Si2H6 adsorbed on Si-terminated NbSi2(10-12) precovered with 16.9 Nb per nm², 1.53 nm² cell
functional: r²SCAN+rVV10//rev-vdW-DF2
remark: the same calculation in rev-vdW-DF2 missed its lab check on clean surfaces; the surface itself rearranges; the layer rearranges into a lower form than its reference; an adsorbed state may be short-lived; it may split as it lands; the layer has a lower arrangement that the search missed; the layer is metastable
adsorption energy (negative values indicate binding): -3.14 eV